Calculated properties

crystal, case, theory, remark, result
the coincidence interface of NiAl(110) with N-terminated wurtzite AlN(000-1), "matched at 8:11 surface cells, rotated by 12.4°, AlN strained by 3.7% and -2.7%", r2SCAN, "this method missed its lab check; an idealized interface; the partner is strained, as a thick film wouldn't be; a lower structure may exist", work of separation (each face keeping its interfacial atoms) 3.96 J/m²
Σ11 (554)/(-1-18)[1-10] asymmetric tilt grain boundary in bcc Ta, -, PBEsol, not checked against measurements; may depend on the cell's size, work of separation 4.40 J/m²
Σ13 [-111] symmetric tilt grain boundary with (431) boundary planes in RuAl (CsCl structure), -, r2SCAN, not checked against measurements, work of separation 3.70 J/m²
[1-10] symmetric tilt grain boundary with (115) boundary plane in C11b WSi2, -, r2SCAN, not checked against measurements; the work of separation may be too high; may not be converged, work of separation 3.34 J/m²
the Σ3 (111)[1-10] symmetric tilt grain boundary in rock-salt TaC, -, PBEsol, not checked against measurements, work of separation 8.85 J/m²
Σ25 (430)[001] symmetric tilt grain boundary in diamond-cubic Ge, -, PBEsol, not checked against measurements; may depend on the cell's size, work of separation 1.66 J/m²
the bcc Mo(110) / 21.4 O atoms per nm² / bcc Mo(110) junction, "listed from the bottom up, close-packed rows parallel", RPBE, the same calculation in r2SCAN missed its lab check; an idealized interface; the parted faces rebuild; a lower structure may exist, work of separation (at the weakest cut) 0.59 J/m²
the Σ17 (334)[1-10] symmetric tilt grain boundary in bcc Fe, -, r2SCAN, not checked against measurements; r2SCAN probably overstates its magnetism, work of separation 4.03 J/m²
Σ = 17 symmetrical [1-10] tilt boundary on the (223) plane in f.c.c. rhodium, -, PBEsol, not checked against measurements, work of separation 4.14 J/m²
Σ21 (4-21)[11-2] symmetric tilt grain boundary in rock-salt HfN, -, PBEsol, not checked against measurements, work of separation 3.02 J/m²
the Σ7 (0001) twist grain boundary in hcp Re, -, r2SCAN, not checked against measurements; the work of separation may be too high; may not be converged, work of separation 4.68 J/m²
[1-210]-tilt (50-52) symmetric grain boundary in hexagonal close-packed ruthenium, -, PBEsol, not checked against measurements, work of separation 5.31 J/m²